Simulation summary

| Crystal | System | Method | Remark | Fractional soft-mode contribution to ε_ion along a | Soft-mode fraction of the ionic dielectric constant along c |
|---|---|---|---|---|---|
| Er-substituted anatase TiO2 with 2 Er on the Ti sublattice and 1 vacancy on the O sublattice per 12 f.u. | lowest in energy of the arrangements tried, cell shape and volume relaxed, space group P1, parent anatase cell axes with a ≤ b | LDA | the same calculation in r2SCAN+rVV10 missed its lab check | 0.10 | 0.15 |